Calculated properties

Task: estimate the r²SCAN result for the Y-Sr pair (Y(Hf)–Sr(Hf)) in orthorhombic HfO2 [Pca21] (remark: the host may rearrange around Sr_Hf–Y_Hf(+1); the host may rearrange around Sr_Hf(+1)).
Answer: pairing energy (Sr(Hf)• + Y(Hf)× -> (Sr(Hf)-Y(Hf))•, isolated defects minus complex) 0.38 eV

Q: What does PBE0 give for the Na-C pair (Na(i)–C(Si)) in α-quartz SiO2 [P3221] (remark: the host may rearrange around C_Si–Na_i(-1); C_Si–Na_i can rearrange into a lower defect; the host may rearrange around Na_i(-1))?
A: The pairing energy (C(Si)× + Na(i)′ -> (C(Si)-Na(i))′, isolated defects minus complex) is 1.96 eV.

Task: estimate the r²SCAN result for Ga on Sn's site next to In on Sn's site in rutile SnO2 [P42/mnm].
Answer: pairing energy (Ga(Sn)× + In(Sn)′ -> (Ga(Sn)-In(Sn))′, isolated defects minus complex) 0.06 eV and pairing energy (Ga(Sn)′ + In(Sn)′ -> (Ga(Sn)-In(Sn))′′, isolated defects minus complex) -0.34 eV

Task: estimate the HSE result for the Ta-Si pair (Ta(Zr)–Si(Zr)) in m-ZrO2.
Answer: pairing energy (Si(Zr)• + Ta(Zr)• -> (Si(Zr)-Ta(Zr))••, isolated defects minus complex) 0.12 eV, pairing energy (Si(Zr)× + Ta(Zr)• -> (Si(Zr)-Ta(Zr))•, isolated defects minus complex) 0.31 eV and pairing energy (Si(Zr)′ + Ta(Zr)× -> (Si(Zr)-Ta(Zr))′, isolated defects minus complex) 0.24 eV